compound	space group	system	functional	result
alpha-quartz SiO2	P3221	N on O's site next to S on O's site, charge -1	r²SCAN	Si Bader charge (one atom, 1.0 Å from the defect center) 3.07 e; O Bader charge (mean of 2 atoms, 2.3 Å from defect centre) -1.63 e; Si Bader charge (one atom, 2.4 Å from the defect center) 3.11 e; O Bader charge (one atom, 2.8 Å from the defect center) -1.61 e; Si Bader charge (one atom, 2.9 Å from the defect center) 3.17 e; O Bader charge (one atom, 3.2 Å from the defect center) -1.62 e
β-silicon nitride	-	C(Si)-O(i) associate, charge state -2	r²SCAN	Si Bader charge (one atom, 4.0 Å from the defect center) 3.07 e; N Bader charge (one atom, 4.1 Å from the defect center) -2.31 e; Si Bader charge (one atom, 4.2 Å from the defect center) 3.07 e